DFT results

When orthorhombic Y<sub>5</sub>RuAu<sub>2</sub> in #55 is calculated with r²SCAN, the nearest neighbours (Y–Ru) is 2.63 Å and the nearest neighbours (Y–Au) is 2.99 Å.
We ran r²SCAN on orthorhombic CaAg<sub>5</sub>Sn<sub>2</sub> in #71 and found that its nearest neighbours (Ag–Sn) is 2.72 Å and its nearest neighbours (Ca–Sn) is 3.30 Å.
We ran r2SCAN+U+rVV10 on rhombohedral Mn(OH)F in #160 and found that its nearest neighbours (O–H) is 0.98 Å, its nearest neighbours (H–F) is 1.71 Å and its nearest neighbours (Mn–O) is 2.11 Å.
When tetragonal Mg<sub>4</sub>TiZn<sub>5</sub> in #123 is calculated with r²SCAN, the nearest neighbours (Ti–Zn) is 2.73 Å and the nearest neighbours (Mg–Zn) is 2.82 Å.
When NbHSeS in R3m is calculated with r2SCAN+rVV10, the nearest neighbours (Nb–H) is 1.95 Å, the nearest neighbours (Nb–S) is 2.52 Å and the nearest neighbours (H–Se) is 2.60 Å.
When rhombohedral Mg<sub>9</sub>Si<sub>5</sub> in #167 is calculated with r²SCAN, the nearest neighbours (Si–Si) is 2.45 Å and the nearest neighbours (Mg–Si) is 2.66 Å.
We ran r²SCAN on tetragonal Y<sub>2</sub>PdAl<sub>8</sub> in #123 and found that its nearest neighbours (Pd–Al) is 2.55 Å, its nearest neighbours (Al–Al) is 2.76 Å and its nearest neighbours (Y–Al) is 2.99 Å.
When PbLu2S4 in Pnma is calculated with r²SCAN, the nearest neighbours (Lu–S) is 2.65 Å and the nearest neighbours (Pb–S) is 2.99 Å.
When monoclinic RbZnInI<sub>4</sub> in #11 is calculated with r2SCAN+rVV10, the nearest neighbours (Zn–I) is 2.58 Å, the nearest neighbours (In–I) is 3.47 Å and the nearest neighbours (Rb–I) is 3.57 Å.
We ran r²SCAN on hexagonal Ti<sub>3</sub>Ni<sub>2</sub>RhGa<sub>3</sub> in #189 and found that its nearest neighbours (Ni–Ga) is 2.48 Å, its nearest neighbours (Rh–Ga) is 2.56 Å and its nearest neighbours (Ti–Ni) is 2.65 Å.
We ran r²SCAN on rhombohedral ZrTi<sub>2</sub>C<sub>2</sub> in #166 and found that its nearest neighbours (Ti–C) is 2.11 Å and its nearest neighbours (Zr–C) is 2.35 Å.
We ran r²SCAN on hexagonal Eu<sub>7</sub>H<sub>12</sub>Cl<sub>2</sub> in #174 and found that its nearest neighbours (Eu–H) is 2.33 Å and its nearest neighbours (Eu–Cl) is 3.02 Å.
We ran r²SCAN on hexagonal Sr<sub>5</sub>Rh<sub>19</sub>P<sub>12</sub> in #189 and found that its nearest neighbours (Rh–P) is 2.25 Å, its nearest neighbours (Sr–P) is 3.01 Å and its nearest neighbours (Sr–Rh) is 3.07 Å.
We ran r2SCAN+rVV10 on triclinic (CH<sub>3</sub>NH<sub>3</sub>)<sub>2</sub>AgRuCl<sub>6</sub> in #2 and found that its nearest neighbours (N–H) is 1.03 Å, its nearest neighbours (C–H) is 1.09 Å, its nearest neighbours (Ru–Cl) is 2.37 Å and its nearest neighbours (Ag–Cl) is 2.70 Å.
We ran r²SCAN on hexagonal CaAg<sub>3</sub>Al<sub>2</sub> in #191 and found that its nearest neighbours (Ag–Al) is 2.68 Å and its nearest neighbours (Ca–Al) is 3.27 Å.
When hexagonal K<sub>2</sub>GdF<sub>6</sub> in #189 is calculated with r²SCAN, the nearest neighbours (Gd–F) is 2.30 Å and the nearest neighbours (K–F) is 2.61 Å.
When orthorhombic CaPdSi in #62 is calculated with r²SCAN, the nearest neighbours (Pd–Si) is 2.53 Å and the nearest neighbours (Ca–Pd) is 2.98 Å.
When orthorhombic potassium lithium sulfate in #33 is calculated with r²SCAN, the nearest neighbours (S–O) is 1.47 Å, the nearest neighbours (Li–O) is 1.90 Å and the nearest neighbours (K–O) is 2.74 Å.
When hexagonal V<sub>4</sub>AuGaC<sub>2</sub> in #187 is calculated with r²SCAN, the nearest neighbours (V–C) is 2.00 Å, the nearest neighbours (V–Ga) is 2.70 Å and the nearest neighbours (V–Au) is 2.81 Å.
When monoclinic Li<sub>4</sub>CuWO<sub>6</sub> in #5 is calculated with r2SCAN+U, the nearest neighbours (W–O) is 1.90 Å, the nearest neighbours (Cu–O) is 1.96 Å and the nearest neighbours (Li–O) is 2.03 Å.
We ran r2SCAN+rVV10 on trigonal KAgPuCl<sub>6</sub> in #163 and found that its nearest neighbours (Pu–Cl) is 2.61 Å, its nearest neighbours (Ag–Cl) is 2.73 Å and its nearest neighbours (K–Cl) is 3.06 Å.
When Mg2WN3 in C2/c is calculated with r²SCAN, the nearest neighbours (W–N) is 1.89 Å and the nearest neighbours (Mg–N) is 2.10 Å.
When Ti in Cmcm is calculated with r²SCAN, the nearest neighbours (Ti–Ti) is 2.65 Å.
We ran r²SCAN on cubic Ra<sub>2</sub>PtAmO<sub>6</sub> in #225 and found that its nearest neighbours (Pt–O) is 2.04 Å, its nearest neighbours (Am–O) is 2.21 Å and its nearest neighbours (Ra–O) is 3.00 Å.
When monoclinic CuAgZn in #12 is calculated with r²SCAN, the nearest neighbours (Cu–Zn) is 2.57 Å and the nearest neighbours (Cu–Ag) is 2.68 Å.
We ran r²SCAN on Cr2RuIr9 in P4/mmm and found that its nearest neighbours (Cr–Ir) is 2.67 Å, its nearest neighbours (Ir–Ir) is 2.70 Å and its nearest neighbours (Ru–Ir) is 2.70 Å.
When CrPd6Pt in P4/mmm is calculated with r²SCAN, the nearest neighbours (Pd–Pd) is 2.71 Å, the nearest neighbours (Cr–Pd) is 2.74 Å and the nearest neighbours (Pd–Pt) is 2.74 Å.
We ran r²SCAN on LaRuPO in P4/nmm and found that its nearest neighbours (Ru–P) is 2.32 Å and its nearest neighbours (La–O) is 2.37 Å.
We ran r²SCAN on monoclinic ScCoGa in #12 and found that its nearest neighbours (Co–Co) is 2.21 Å, its nearest neighbours (Co–Ga) is 2.43 Å and its nearest neighbours (Sc–Co) is 2.78 Å.
We ran r²SCAN on triclinic Na<sub>2</sub>AgPdCl<sub>6</sub> in #1 and found that its nearest neighbours (Pd–Cl) is 2.37 Å, its nearest neighbours (Ag–Cl) is 2.53 Å and its nearest neighbours (Na–Cl) is 2.73 Å.
When orthorhombic Sr<sub>2</sub>LaSnSe<sub>5</sub> in #36 is calculated with r2SCAN+rVV10, the nearest neighbours (Sn–Se) is 2.59 Å, the nearest neighbours (La–Se) is 2.92 Å and the nearest neighbours (Sr–Se) is 3.18 Å.
When monoclinic RaBi<sub>2</sub>F<sub>8</sub> in #12 is calculated with r²SCAN, the nearest neighbours (Bi–F) is 2.33 Å and the nearest neighbours (Ra–F) is 2.81 Å.